TiLiF5 (C2/c), Li-site vacancy (VLi) by r2SCAN with HSE06 band edges (remark: further charges may be stable) -> free-to-bound emission linewidth at 300 K (electron capture in charge state 0) 1.05 eV
alpha-cristobalite GeO2 (P41212), As on Ge's site by r2SCAN with HSE06 band edges -> PL FWHM (300 K, hole capture, initial charge -1) 0.77 eV